First-principles data

formula & symmetry & case & functional & remark & result \\
\hline
MgSc2N & P63/mmc & (11-20) surface, 8.0 Å film & HSEsol & - & D(E) averaged from about 0.2 eV below to about 0.2 eV above EF 0.743 states/eV per atom \\
La2BiTe & R-3m & - & r2SCAN+D4 & - & formation enthalpy -1.60 eV per atom \\
Sc2HfB6 & No. 191 & neutral B monovacancy (V_B), 27 atoms/cell & AM05 & - & D(E) averaged from about 0.4 eV below to about 0.4 eV above EF 0.314 states/eV per atom \\
AlHfNbO6 & No. 102 & - & HSE06 hybrid DFT & - & theoretical minimum direct band gap 4.063 eV \\
La2ZnCrO6 & No. 148 & - & r2SCAN meta-GGA & - & unit-cell parameter a 5.568 Å; c lattice constant 13.28 Å \\
MgHfN2 & No. 141 & Au-for-Mg substitution (Au_Mg), substitution level 1/8 & HSE06 hybrid DFT & doubtful & net magnetic moment of the simulation cell (spin only) 0.500 μB; maximum atom-resolved spin moment 0.189 μB \\
(100)-oriented ZrNbN surface & No. 129 & slab thickness = 6.6 Å & r2SCAN+rVV10 & - & surface energy σ 2.72 J/m² \\
K2NaGaH6 & No. 225 & - & PET-OMAD-S (machine-learned potential) & - & formation enthalpy -0.17 eV per atom \\
(100)-oriented MgPt2In surface & No. 139 & slab thickness = 4.2 Å & r2SCAN meta-GGA & - & theoretical bandgap 0.00 eV \\
(110)-oriented ordered Mg0.8Zn0.2Y surface & No. 123 & slab thickness = 10.3 Å & HSE12 & - & theoretical bandgap 0.00 eV \\
TiTaW & P3m1 & (11-20) surface, 11.3 Å film & DFT-LDA & - & D(E) averaged from about 0.2 eV below to about 0.2 eV above EF 1.208 states/eV per atom \\
HfNbSe3Te & No. 6 & - & r2SCAN+rVV10 & - & formation enthalpy -1.08 eV per atom \\
Ta3W & No. 166 & - & HSE03 & - & D(E) averaged from about 0.4 eV below to about 0.4 eV above EF 0.903 states/eV per atom \\
(010)-oriented Sc2PtPdGa4 surface & No. 38 & slab thickness = 6.3 Å & PET-OMAD-S (machine-learned potential) & - & surface energy σ 1.50 J/m² \\
Rh6PtGa & No. 12 & neutral Pt monovacancy (V_Pt), 32 atoms/cell & vdW-DF2 & - & D(E) averaged from about 0.4 eV below to about 0.4 eV above EF 1.198 states/eV per atom \\
(010)-oriented BaHOBr surface & No. 62 & slab thickness = 8.6 Å & HSEsol+SOC & - & E_vac − E_VBM 6.91 eV \\
(11-20)-oriented Zr2BTe surface & No. 194 & slab thickness = 3.6 Å & r2SCAN meta-GGA & - & surface energy σ 1.41 J/m² \\
MnCr3Pt12 & Im-3m & - & DFT-LDA & - & isotropic aggregate VS 2.455 km/s; Debye temperature from elastic wave velocities 338.9 K \\
MgLaCuP2 & No. 156 & Sb-for-Mg substitution (Sb_Mg), substitution level 1/6 & r2SCAN meta-GGA & - & substitution energy E_sub 3.45 eV \\
AgIn5 & No. 140 & Sn-for-In substitution (Sn_In) (9-fold site), substitution level 1/20 & DFT-LDA & - & D(E) averaged from about 0.4 eV below to about 0.4 eV above EF 0.430 states/eV per atom \\
Ge6TeSe5 & Cm & (010) surface, 11.9 Å film & DFT (PBEsol) & - & E_vac − E_VBM 4.84 eV \\
Co4Al13 & No. 58 & Si-for-Al substitution (Si_Al) (site 8 of 15), substitution level 1/78 & SOGGA11 & - & D(E) averaged from about 0.4 eV below to about 0.4 eV above EF 0.317 states/eV per atom \\
Co4Pt3Ni & Immm & (010) surface, 5.6 Å film & HISS & doubtful: it includes the strain energy of another functional's geometry & surface energy σ 1.71 J/m² \\
HfZr2TaN4 & No. 156 & - & r2SCAN meta-GGA & - & unit-cell parameter a 3.111 Å; c lattice constant 11.01 Å \\
Zr2TiGa2 & No. 12 & Sc-for-Ti substitution (Sc_Ti), substitution level 1/7 & vdW-DF-cx & doubtful: it includes the strain energy of another functional's geometry & substitution energy E_sub 0.02 eV \\
Ta2CSb2 & R-3m & sheet, 2 layers & optB88-vdW & doubtful & WF 4.53 eV \\
TlCr3Se5 & No. 2 & - & SCAN+rVV10 & - & D(E) averaged from about 0.4 eV below to about 0.4 eV above EF 0.050 states/eV per atom; spin polarisation near the Fermi level 87.94 %; maximum atom-resolved spin moment 3.065 μB \\
MgNi2Cu3 & No. 166 & - & MACE-MPA-0 (machine-learned potential) & - & incompressibility 121 GPa \\
ScInSe2 & R-3m & (11-20) surface, 3.9 Å film & r2SCAN meta-GGA & - & E_vac − E_VBM 5.65 eV \\
ScRhGaAl4 & No. 123 & neutral Rh monovacancy (V_Rh), 28 atoms/cell & r2SCAN meta-GGA & - & D(E) averaged from about 0.4 eV below to about 0.4 eV above EF 0.311 states/eV per atom \\
RhAsP & No. 14 & - & TPSS & doubtful: it includes the strain energy of another functional's geometry & formation enthalpy -0.54 eV per atom \\
Ba3Zn4Ge2 & C2/m & (110) surface, 8.2 Å film & HISS & doubtful: it includes the strain energy of another functional's geometry & surface energy σ 0.78 J/m² \\